DFT results

With r²SCAN, we obtain for an In atom (with a share of the trapped electrons; neighbours O at 2.09, 2.11, 2.16 and 2.56 Å; nearest metal In at 2.79 Å; 4.7 Å from the defect) at interstitial H (charge -1; as a hydroxyl; nearest metals Ga at 2.6 Å, In at 2.7 Å, In at 2.9 Å, In at 2.9 Å and Ga at 2.9 Å) in amorphous oxide of In and Ga in the atomic ratio 1:1 (remark: not checked against measurements; a learned potential made the glass; metals trap two of the electrons, and in HSE06 such forms are almost never as stable as charge +1; without the cell's charged background, about 0.2 eV higher per unit of positive charge; with the core hole its sign may differ) an initial-state In 1s binding-energy shift (relative to its element's mean in the defect-free film) of 0.21 eV and an initial-state In 1s binding-energy shift (relative to the same atom without the defect) of 0.23 eV.